| Crystal | Space group | Theory | Main component V_zz of the EFG tensor at Al [×10²¹ V/m²] | Al quadrupolar asymmetry parameter η_Q | Magnitude of the Al quadrupole coupling constant [MHz] | Highest-frequency Al NQR line [MHz] |
|---|---|---|---|---|---|---|
| Ba3Ga4Al2 | C2/m | r²SCAN | 0.57 | 0.25 | 2.04 | 0.604 |